Relaxed structures from a DFT study of interstitial O near the interface of amorphous HfO2 on amorphous InGa3Zn2O8

They can include metastable forms and reference structures, such as a clean host or a free molecule. Learned potentials proposed many of the starting structures, and made any amorphous part.

A periodic cell (Ga30Hf40In10O161Zn20, charge -1, net moment 1 μB), relaxed in r2SCAN:
261
Lattice="11 0 0 0 11 0 0 0 25.96" pbc="T T T"
O 7.865 1.171 0.026
O 5.044 3.421 0.049
O 6.28 8.443 0.144
Ga 0.743 4.82 0.187
O 2.185 1.428 0.4
Ga 1.726 9.367 0.541
O 4.619 0.034 0.68
O 4.389 5.981 0.745
Zn 4.035 2.005 0.85
O 0.351 8.123 0.855
O 3.398 8.584 0.904
In 9.565 2.18 0.969
O 10.162 5.847 0.96
O 7.577 10.2 1.307
Zn 6.516 0.935 1.484
O 7.121 5.598 1.578
O 1.731 5.479 1.659
Zn 6.902 7.586 1.798
In 9.751 9.783 1.774
Zn 5.536 4.319 1.943
O 1.006 10.424 1.897
Ga 4.457 9.764 2.116
Ga 1.571 1.254 2.215
O 8.796 7.875 2.245
O 0.62 2.907 2.298
Ga 0.441 6.747 2.251
O 6.155 2.535 2.431
Ga 8.82 5.417 2.439
O 9.512 0.745 2.461
In 3.412 6.766 2.466
O 3.242 2.061 2.629
O 8.984 3.561 2.553
Zn 2.552 3.864 2.742
O 5.193 8.021 2.882
O 1.662 7.824 3.118
O 5.727 10.913 3.107
O 4.178 4.905 3.362
O 10.494 5.747 3.517
O 3.281 10.147 3.473
Zn 7.6 2.727 3.668
Ga 1.458 9.625 3.728
Ga 0.06 3.96 3.767
Zn 4.209 0.96 3.89
O 10.335 9.51 3.95
O 1.183 0.672 4.128
O 8.054 5.984 4.146
In 9.048 7.837 4.407
In 10.113 0.71 4.481
Ga 6.821 10.54 4.493
O 1.779 4.275 4.574
Ga 5.434 7.809 4.727
O 7.114 8.773 4.744
O 8.064 0.886 4.933
O 3.436 6.874 4.898
O 10.216 2.896 5.009
O 6.698 3.447 5.205
Ga 3.383 5.019 5.152
O 3.73 1.829 5.487
Ga 7.213 5.134 5.513
O 1.604 9.266 5.603
O 5.88 6.359 5.732
O 5.939 0.15 6.004
In 1.903 1.111 6.064
Zn 5.077 2.921 6.213
Ga 2.763 8.007 6.16
O 9.727 7.81 6.395
O 4.588 8.643 6.359
O 10.79 0.241 6.559
Zn 10.982 9.242 6.668
Ga 7.475 1.09 6.756
Ga 10.466 3.349 6.764
O 4.022 4.513 6.84
Ga 4.767 10.341 7.124
O 7.955 5.16 7.241
O 1.031 2.546 7.324
O 10.553 5.08 7.313
Zn 5.679 7.184 7.42
O 3.035 10.885 7.427
O 9.091 2.272 7.545
O 6.315 2.268 7.605
Ga 9.131 6.569 7.607
O 2.049 7.399 7.745
O 8.304 10.724 7.811
Ga 9.927 0.593 8.203
O 7.417 7.607 8.248
Zn 0.947 5.839 8.275
In 7.708 3.571 8.649
O 0.4 9.76 8.663
O 5.764 10.338 8.659
Ga 4.209 4.636 8.777
O 4.564 6.618 8.897
Ga 7.457 9.381 8.873
Ga 2.202 10.256 8.936
Zn 1.785 2.616 9.008
Zn 5.481 1.493 9.194
O 3.778 2.839 9.156
O 10.213 6.867 9.192
Ga 2.866 7.341 9.48
O 6.032 4.588 9.576
O 2.385 5.426 9.612
O 3.462 9.119 9.656
O 1.968 0.732 9.965
O 9.923 0.974 10.033
Ga 10.731 8.648 10.018
O 7.202 2.014 10.085
O 8.968 9.287 10.148
In 6.345 6.607 10.199
O 8.888 4.131 10.423
O 6.457 8.794 10.512
O 1.332 7.79 10.619
Ga 9.58 5.842 10.664
Ga 4.898 9.862 10.683
O 4.859 0.69 10.808
O 1.151 3.104 10.75
Ga 8.329 0.901 11.021
Zn 0.503 0.427 11.132
In 3.315 1.969 11.209
O 8.173 6.817 11.198
Ga 1.86 4.758 11.423
Zn 7.216 3.444 11.518
O 3.566 3.999 11.702
O 0.004 5.309 11.677
Ga 7.985 8.763 11.709
O 5.086 6.678 11.873
O 0.121 9.596 11.877
In 10.265 3.14 12.008
O 7.735 10.645 12.225
O 4.575 9.378 12.417
O 8.341 2.087 12.501
Ga 4.74 5.058 12.54
Ga 1.158 8.031 12.508
O 10.955 1.28 12.79
O 2.146 6.314 12.839
O 2.78 0.908 12.916
O 6.275 4.146 12.951
Zn 5.718 8.042 13.211
O 1.298 3.707 13.3
O 10.611 7.391 13.406
O 7.625 8.201 13.403
Zn 10.393 10.409 13.471
Zn 3.475 10.215 13.633
O 9.72 4.213 13.792
Hf 0.285 5.511 13.867
Hf 7.425 0.783 14.088
Hf 1.52 1.911 14.089
O 2.125 8.615 14.077
O 4.357 5.239 14.397
Zn 8.933 7.379 14.558
O 5.727 2.029 14.679
Hf 3.208 6.915 14.729
O 8.961 10.674 14.737
Hf 5.844 4.028 15.021
O 4.945 7.936 14.992
O 0.611 10.899 15.054
O 8.436 2.127 15.333
O 6.15 10.607 15.272
O 1.704 5.639 15.375
O 2.975 2.389 15.475
O 3.356 10.545 15.533
O 7.43 5.053 15.576
O 10.127 5.938 15.614
O 0.259 2.352 15.661
Hf 9.248 4.03 15.817
Hf 9.954 0.875 16.101
Hf 4.613 1.002 16.087
O 7.973 7.872 16.179
Hf 1.589 9.491 16.16
Hf 6.192 8.855 16.452
O 2.708 7.671 16.62
O 0.021 8.127 16.691
O 5.458 3.974 17.007
Hf 1.852 3.057 17.112
O 0.024 4.167 17.1
Hf 0.737 6.24 17.089
O 10.192 10.393 17.465
O 5.942 1.194 17.583
O 5.509 7.166 17.567
O 8.519 4.292 17.702
Hf 9.171 8.517 17.741
Hf 6.921 5.616 17.783
O 9.526 1.84 17.864
O 3.527 1.95 17.864
O 7.539 9.73 17.891
O 2.207 10.12 17.878
O 2.236 4.879 18.029
O 4.986 9.679 17.97
O 1.078 1.797 18.436
Hf 3.71 8.08 18.459
O 8.277 6.874 18.686
Hf 5.293 2.852 18.773
Hf 10.122 3.656 18.911
O 10.791 5.835 18.914
O 1.683 7.571 19.021
Hf 10.072 0.398 19.244
Hf 6.412 10.952 19.231
Hf 2.692 0.559 19.285
O 6.266 4.689 19.421
O 10.143 8.542 19.573
O 6.941 2.086 19.725
O 3.856 6.455 19.712
O 4.638 0.956 19.949
Hf 1.781 5.666 19.945
O 3.25 9.437 20.107
O 0.806 10.829 20.149
O 8.359 10.831 20.13
O 0.768 3.94 20.3
O 8.927 4.563 20.254
O 9.973 2.075 20.37
Hf 9.469 6.559 20.449
O 4.292 3.517 20.456
Hf 1.002 8.837 20.545
O 2.399 1.734 21.017
O 6.13 9.808 20.973
Hf 7.494 3.426 21.115
Hf 4.666 5.391 21.302
O 0.393 6.868 21.283
O 8.053 7.745 21.324
Hf 0.574 2.303 21.545
O 2.612 5.652 21.81
Hf 8.162 9.688 21.841
Hf 4.358 9.123 21.885
Hf 4.172 2.07 22.027
O 6.594 4.998 21.998
O 5.276 7.257 22.066
O 10.197 9.639 22.06
O 2.246 8.506 22.202
O 6.236 2.196 22.402
O 9.131 5.762 22.449
O 4.128 0.022 22.508
O 8.764 2.861 22.635
O 4.251 4.023 22.956
Hf 7.238 6.716 22.963
O 0.635 0.885 23.055
O 0.394 3.478 23.131
Hf 1.529 6.856 23.129
O 8.499 0.062 23.517
O 7.308 8.727 23.548
Hf 9.637 4.364 23.81
O 3.165 1.799 23.916
Hf 7.457 1.823 23.971
O 0.209 8.248 24.03
O 4.335 9.046 24.035
Hf 10.732 10.319 23.959
O 3.023 6.524 24.435
O 5.987 0.361 24.46
O 0.194 5.806 24.516
O 5.744 6.032 24.486
Hf 3.858 10.972 24.567
Hf 1.162 2.074 24.744
O 8.403 6.34 24.743
Hf 3.965 4.606 24.824
O 7.995 3.613 24.883
O 1.861 10.188 24.867
Hf 7.345 9.991 25.181
O 2.162 3.938 25.317
O 10.655 0.834 25.446
Hf 10.021 7.352 25.392
Hf 4.614 7.536 25.361
O 9.359 9.35 25.486
O 10.612 3.425 25.598
Zn 7.067 5.108 25.676

A periodic cell (Ga30Hf40In10O161Zn20, charge +1, net moment 1 μB), relaxed in HSE06:
261
Lattice="11 0 0 0 11 0 0 0 25.96" pbc="T T T"
O 6.253 8.375 0.027
Ga 0.958 4.812 0.149
O 0.176 1.113 0.154
Ga 1.818 9.471 0.602
O 4.484 0.004 0.676
O 4.526 5.778 0.753
O 10.425 5.885 0.872
O 0.304 8.377 0.874
O 3.416 8.493 0.887
Zn 4.879 1.899 1.026
In 9.469 2.616 1.055
O 7.838 9.846 1.272
O 1.864 5.542 1.645
O 7.221 5.881 1.728
Zn 7.346 0.718 1.751
Zn 7.123 7.954 1.78
In 9.845 9.824 1.873
O 1.169 10.572 2.007
Zn 5.721 4.625 2.106
Ga 4.528 9.795 2.093
O 3.233 2.063 2.241
O 6.261 2.695 2.167
Ga 0.482 6.811 2.223
O 0.593 2.937 2.321
In 3.475 6.807 2.448
O 9.31 0.939 2.491
Ga 1.531 1.349 2.487
O 9.072 7.712 2.461
O 8.929 3.807 2.651
Zn 2.704 3.913 2.653
Ga 8.869 5.691 2.689
O 5.225 8.11 2.868
O 5.864 0.062 3.003
O 1.707 7.928 3.034
O 4.258 4.97 3.386
O 10.646 5.77 3.516
O 3.4 10.213 3.5
Zn 7.552 2.862 3.662
Zn 4.179 1.032 3.778
Ga 0.176 4.036 3.824
Ga 1.567 9.681 3.765
O 10.314 9.702 3.97
O 1.201 0.768 4.243
O 8.243 6.08 4.438
In 10.08 0.823 4.543
O 1.919 4.236 4.493
Ga 6.779 10.652 4.524
In 9.068 8.018 4.569
Ga 5.436 7.897 4.721
O 7.1 8.887 4.713
O 3.412 6.917 4.862
O 8.027 0.985 4.985
O 10.287 2.967 5.03
O 6.614 3.588 5.13
Ga 3.441 5.074 5.153
O 3.709 1.985 5.314
Ga 7.2 5.212 5.619
O 1.602 9.272 5.585
O 5.854 6.44 5.714
O 5.854 0.254 5.983
In 1.942 1.325 6.126
Zn 5.066 2.961 6.21
Ga 2.758 8.019 6.156
O 4.565 8.702 6.332
O 9.749 7.957 6.501
O 10.813 0.362 6.605
Ga 7.427 1.133 6.797
Ga 10.434 3.446 6.798
O 4.033 4.562 6.837
Zn 0.051 9.36 6.752
Ga 4.735 10.382 7.123
O 7.925 5.222 7.33
O 10.527 5.194 7.268
O 3.022 0.002 7.409
O 1.043 2.72 7.35
Zn 5.657 7.245 7.424
O 6.307 2.349 7.597
O 9.082 2.373 7.577
Ga 9.116 6.648 7.639
O 2.04 7.443 7.731
O 8.297 10.8 7.801
Ga 9.893 0.697 8.214
O 7.403 7.683 8.206
Zn 0.91 5.914 8.291
O 5.78 10.416 8.606
In 7.677 3.63 8.713
O 0.429 9.812 8.696
Ga 4.184 4.687 8.784
O 4.536 6.676 8.89
Ga 7.444 9.436 8.854
Ga 2.208 10.353 8.941
Zn 1.758 2.694 9.063
Zn 5.464 1.556 9.199
O 3.756 2.888 9.15
O 10.196 6.907 9.229
Ga 2.849 7.404 9.464
O 5.986 4.651 9.57
O 2.365 5.47 9.599
O 3.465 9.189 9.597
O 1.947 0.804 9.989
O 9.903 1.018 10.044
Ga 10.721 8.701 10.029
O 7.172 2.071 10.106
O 8.941 9.339 10.12
In 6.306 6.65 10.197
O 8.858 4.17 10.464
O 6.418 8.838 10.471
O 1.344 7.837 10.61
Ga 9.547 5.876 10.694
Ga 4.869 9.896 10.691
O 4.824 0.714 10.778
O 1.107 3.167 10.791
Ga 8.303 0.947 11.016
Zn 0.48 0.46 11.153
In 3.32 2.009 11.216
O 8.133 6.87 11.157
Ga 1.836 4.83 11.412
Zn 7.258 3.483 11.597
O 3.52 4.028 11.695
O 10.97 5.342 11.698
Ga 7.943 8.818 11.667
O 0.081 9.606 11.842
O 5.076 6.678 11.871
In 10.289 3.143 12.049
O 7.681 10.694 12.198
O 4.53 9.385 12.399
O 8.375 2.098 12.509
Ga 4.722 5.059 12.524
Ga 1.134 8.043 12.494
O 0.006 1.293 12.848
O 2.099 6.323 12.817
O 2.833 0.965 12.934
O 6.203 4.102 12.986
Zn 5.694 8.06 13.187
O 1.266 3.73 13.369
O 10.591 7.423 13.408
O 7.596 8.254 13.352
Zn 10.368 10.405 13.462
Zn 3.448 10.225 13.631
O 9.69 4.214 13.793
Hf 0.24 5.532 13.869
O 2.113 8.62 14.044
Hf 7.414 0.798 14.083
Hf 1.595 1.959 14.113
O 4.274 5.241 14.362
Zn 8.92 7.484 14.512
O 5.74 2.01 14.715
Hf 3.173 6.927 14.698
O 8.902 10.664 14.729
Hf 5.683 3.996 15.049
O 4.918 7.93 14.96
O 0.479 10.715 15.062
O 8.502 2.124 15.325
O 6.108 10.605 15.262
O 1.651 5.694 15.357
O 3.076 2.477 15.501
O 3.261 10.6 15.526
O 7.28 5.042 15.587
O 10.06 5.943 15.608
O 0.483 2.088 15.806
Hf 9.092 4.097 15.777
Hf 9.941 0.817 16.101
Hf 4.604 0.965 16.11
O 7.946 7.875 16.137
Hf 1.562 9.437 16.151
Hf 6.158 8.844 16.407
O 2.714 7.678 16.591
O 10.988 8.087 16.709
O 5.392 3.93 17.038
O 10.945 4.08 17.013
Hf 0.661 6.177 17.062
Hf 1.838 2.956 17.166
O 5.479 7.176 17.548
O 10.072 10.362 17.511
O 5.951 1.193 17.606
O 8.43 4.25 17.693
Hf 9.121 8.466 17.724
Hf 6.836 5.604 17.79
O 3.485 1.825 17.884
O 9.522 1.806 17.882
O 4.919 9.708 17.888
O 7.467 9.66 17.89
O 2.096 10.082 17.905
O 2.162 4.801 18.003
Hf 3.686 8.06 18.421
O 1.036 1.794 18.626
O 8.239 6.816 18.66
Hf 5.282 2.819 18.793
Hf 10.047 3.621 18.864
O 10.758 5.723 18.896
O 1.658 7.481 18.97
Hf 6.384 10.902 19.181
Hf 10.034 0.396 19.253
Hf 2.665 0.468 19.315
O 6.058 4.753 19.408
O 10.135 8.387 19.518
O 3.833 6.439 19.662
O 6.911 2.081 19.799
Hf 1.78 5.594 19.903
O 4.631 0.91 19.976
O 3.26 9.407 20.067
O 8.328 10.762 20.102
O 8.834 4.497 20.212
O 0.733 10.774 20.204
O 0.703 3.887 20.338
O 4.168 3.419 20.401
Hf 9.467 6.457 20.418
O 9.807 2.064 20.474
Hf 0.953 8.738 20.465
O 6.106 9.679 20.88
O 2.38 1.56 21.123
Hf 4.756 5.296 21.138
Hf 7.656 3.214 21.274
O 0.423 6.776 21.259
O 8.036 7.609 21.305
Hf 0.568 2.234 21.453
O 2.67 5.553 21.724
Hf 8.026 9.567 21.763
Hf 4.248 1.977 21.942
Hf 4.354 9.009 21.857
O 10.187 9.352 21.9
O 6.654 4.863 21.959
O 5.272 7.126 22.038
O 2.301 8.411 22.09
O 9.175 5.617 22.421
O 6.249 2.126 22.488
O 4.249 10.927 22.497
O 4.282 3.959 22.863
Hf 7.245 6.6 22.917
O 8.678 2.838 23.007
Hf 1.684 6.748 23.03
O 0.53 3.37 23.117
O 0.425 0.848 23.183
O 7.112 8.633 23.448
O 8.57 10.766 23.397
Hf 10.535 10.091 23.662
O 3.226 1.739 23.919
Hf 9.683 4.377 23.908
O 0.521 8.262 24.047
O 4.217 8.927 24.039
Hf 7.124 2.149 24.392
O 0.373 5.727 24.425
O 3.14 6.298 24.387
Hf 1.33 2.119 24.52
O 5.845 5.916 24.504
Hf 4.021 10.89 24.539
O 6.097 0.309 24.601
Hf 4.184 4.441 24.729
O 8.589 6.351 24.665
O 9.336 9.073 25.12
Hf 7.445 9.854 25.092
O 2.073 10.616 25.165
O 8.2 3.795 25.286
Hf 10.262 7.312 25.317
O 5.479 2.994 25.381
Hf 4.621 7.424 25.35
O 2.388 3.731 25.472
O 10.808 3.387 25.568
Zn 7.269 5.417 25.828
O 8.13 1.234 25.939
O 10.578 10.998 25.868

A periodic cell (Ga30Hf40In10O161Zn20, charge +1, net moment 1 μB), relaxed in HSE06:
261
Lattice="11 0 0 0 11 0 0 0 25.96" pbc="T T T"
O 6.282 8.359 0.045
Ga 0.939 4.916 0.108
O 0.926 1.508 0.525
Ga 1.784 9.376 0.589
O 4.518 5.757 0.739
O 4.339 10.995 0.661
O 0.372 8.192 0.87
O 3.43 8.468 0.891
Zn 4.804 1.893 0.994
O 10.284 5.892 0.962
O 7.724 10.074 1.248
In 10.055 2.615 1.333
O 1.836 5.546 1.633
O 7.196 5.806 1.691
Zn 7.027 7.899 1.799
In 9.771 9.788 1.828
Zn 7.306 0.835 1.895
O 1.048 10.407 1.974
O 6.343 2.591 2.074
Zn 5.71 4.584 2.099
Ga 4.505 9.789 2.093
Ga 0.519 6.793 2.242
Ga 1.574 1.287 2.255
O 3.288 2.07 2.289
O 9.353 0.936 2.432
In 3.481 6.781 2.433
O 8.92 7.807 2.372
O 0.72 3.068 2.593
O 8.962 3.792 2.631
Ga 8.904 5.671 2.558
Zn 2.655 3.878 2.78
O 5.227 8.099 2.859
O 5.792 0.037 3.058
O 1.743 7.877 3.09
O 4.266 4.95 3.389
O 3.344 10.199 3.462
Zn 7.59 2.921 3.639
O 10.611 5.875 3.578
Ga 1.526 9.658 3.729
Zn 4.126 1.001 3.802
Ga 0.216 4.184 4.03
O 10.245 9.668 3.953
O 1.191 0.744 4.121
O 8.179 6.063 4.316
In 10.102 0.809 4.512
In 9.033 7.972 4.521
Ga 6.76 10.627 4.549
O 1.95 4.412 4.637
Ga 5.413 7.876 4.728
O 7.074 8.864 4.74
O 3.502 6.977 4.865
O 8.044 0.958 4.956
O 10.277 2.995 5.074
O 6.587 3.579 5.08
Ga 3.544 5.14 5.203
O 3.675 1.966 5.336
Ga 7.213 5.197 5.571
O 1.594 9.289 5.57
O 5.866 6.418 5.721
O 5.875 0.263 6.014
In 1.903 1.236 6.071
Zn 5.063 2.916 6.211
Ga 2.773 8.062 6.151
O 4.584 8.709 6.366
O 9.744 7.901 6.457
O 10.81 0.326 6.56
Zn 0.019 9.32 6.707
Ga 7.476 1.127 6.792
Ga 10.444 3.397 6.854
O 4.108 4.56 6.864
Ga 4.753 10.387 7.15
O 10.548 5.149 7.306
O 7.953 5.189 7.279
O 1.044 2.627 7.354
Zn 5.677 7.232 7.427
O 3.024 10.977 7.399
O 6.337 2.344 7.584
O 9.085 2.316 7.59
Ga 9.127 6.622 7.63
O 2.061 7.439 7.716
O 8.32 10.758 7.785
Ga 9.929 0.631 8.214
O 7.422 7.655 8.216
Zn 0.936 5.907 8.288
O 5.799 10.414 8.633
In 7.693 3.623 8.7
O 0.41 9.822 8.67
Ga 4.219 4.681 8.8
O 4.562 6.668 8.902
Ga 7.461 9.416 8.856
Ga 2.208 10.336 8.929
Zn 1.797 2.665 9.045
Zn 5.491 1.553 9.199
O 3.788 2.879 9.155
O 10.209 6.907 9.215
Ga 2.869 7.397 9.457
O 6.019 4.644 9.587
O 2.388 5.468 9.6
O 3.477 9.183 9.588
O 1.97 0.783 9.987
O 9.918 0.998 10.039
Ga 10.73 8.698 10.02
O 7.192 2.067 10.101
O 8.954 9.33 10.122
In 6.327 6.645 10.212
O 8.876 4.167 10.449
O 6.435 8.826 10.476
O 1.354 7.842 10.595
Ga 9.566 5.874 10.681
Ga 4.887 9.894 10.679
O 4.853 0.713 10.787
O 1.127 3.156 10.77
Ga 8.32 0.942 11.012
Zn 0.499 0.458 11.147
In 3.34 1.998 11.213
O 8.157 6.864 11.166
Ga 1.852 4.812 11.411
Zn 7.262 3.481 11.585
O 3.543 4.019 11.692
O 10.986 5.336 11.687
Ga 7.959 8.813 11.672
O 0.098 9.604 11.839
O 5.09 6.671 11.881
In 10.295 3.146 12.03
O 7.697 10.69 12.197
O 4.54 9.378 12.386
O 8.383 2.099 12.501
Ga 4.737 5.053 12.53
Ga 1.147 8.039 12.485
O 0.007 1.295 12.832
O 2.114 6.323 12.813
O 2.832 0.951 12.923
O 6.228 4.109 12.993
Zn 5.703 8.061 13.191
O 1.285 3.735 13.337
O 10.602 7.419 13.398
O 7.606 8.249 13.356
Zn 10.385 10.405 13.457
Zn 3.455 10.216 13.617
O 9.708 4.206 13.792
Hf 0.249 5.53 13.86
O 2.12 8.613 14.045
Hf 7.423 0.793 14.079
Hf 1.592 1.961 14.088
O 4.288 5.231 14.369
Zn 8.932 7.479 14.513
O 5.748 2.011 14.707
Hf 3.181 6.917 14.696
O 8.921 10.669 14.719
O 4.921 7.925 14.964
Hf 5.707 3.997 15.052
O 0.504 10.733 15.057
O 8.499 2.124 15.321
O 6.122 10.601 15.266
O 1.658 5.68 15.353
O 3.075 2.469 15.474
O 3.285 10.581 15.514
O 7.296 5.04 15.607
O 10.068 5.948 15.6
O 0.464 2.125 15.765
Hf 9.114 4.092 15.78
Hf 9.951 0.825 16.091
Hf 4.601 0.968 16.087
O 7.959 7.894 16.133
Hf 1.574 9.436 16.138
Hf 6.163 8.832 16.416
O 2.712 7.661 16.593
O 10.998 8.093 16.71
O 5.398 3.925 17.048
O 10.954 4.092 17.008
Hf 1.841 2.976 17.128
Hf 0.675 6.186 17.061
O 5.494 7.143 17.547
O 10.072 10.363 17.496
O 5.915 1.168 17.608
O 8.451 4.24 17.701
Hf 9.126 8.469 17.725
Hf 6.845 5.568 17.809
O 3.474 1.838 17.86
O 9.525 1.809 17.869
O 4.931 9.663 17.923
O 7.466 9.655 17.903
O 2.127 10.092 17.881
O 2.164 4.805 17.999
Hf 3.689 8.034 18.424
O 1.033 1.808 18.565
O 8.246 6.806 18.653
Hf 5.243 2.797 18.794
Hf 10.084 3.614 18.861
O 10.768 5.725 18.893
O 1.661 7.478 18.979
Hf 10.034 0.396 19.24
Hf 6.366 10.889 19.188
Hf 2.617 0.49 19.288
O 6.114 4.676 19.453
O 10.127 8.393 19.533
O 3.837 6.395 19.644
O 6.878 2.035 19.78
Hf 1.774 5.587 19.907
O 4.568 0.913 19.984
O 3.24 9.374 20.078
O 0.742 10.754 20.139
O 8.328 10.76 20.088
O 8.866 4.498 20.218
O 9.829 2.059 20.448
O 4.116 3.431 20.39
O 0.704 3.886 20.351
Hf 9.469 6.468 20.414
Hf 0.963 8.746 20.481
O 6.107 9.712 20.917
O 2.287 1.576 21.133
Hf 7.588 3.277 21.181
Hf 4.713 5.295 21.164
O 0.407 6.783 21.261
O 8.027 7.613 21.283
Hf 0.493 2.284 21.548
O 2.647 5.598 21.741
Hf 8.07 9.562 21.737
Hf 4.121 1.976 21.94
Hf 4.346 9.027 21.854
O 10.24 9.44 21.902
O 6.602 4.867 21.984
O 5.259 7.148 22.005
O 2.266 8.45 22.148
O 6.151 2.157 22.425
O 9.129 5.656 22.443
O 4.199 10.946 22.522
O 8.607 2.824 22.886
O 4.207 3.945 22.863
Hf 7.228 6.611 22.911
Hf 1.615 6.782 23.05
O 0.397 3.449 23.16
O 0.398 0.915 23.26
O 8.579 10.698 23.386
O 7.167 8.616 23.453
Hf 10.565 10.144 23.699
Hf 9.609 4.344 23.886
O 3.142 1.706 23.988
O 0.326 8.229 23.985
O 4.296 8.932 24.026
Hf 6.954 2.201 24.228
O 3.099 6.372 24.397
O 0.309 5.81 24.485
O 5.795 5.936 24.472
Hf 3.885 10.858 24.558
O 6.075 0.346 24.668
Hf 1.285 2.177 24.682
Hf 4.139 4.495 24.722
O 8.497 6.416 24.706
O 1.932 10.327 25.009
O 8.022 3.755 25.098
Hf 7.422 9.856 25.069
Hf 4.622 7.441 25.349
O 5.385 2.994 25.355
O 2.349 3.854 25.402
Hf 10.157 7.341 25.366
O 9.459 9.317 25.403
O 8.251 0.968 25.609
O 9.543 1.113 25.582
O 10.713 3.558 25.585
Zn 7.211 5.359 25.797
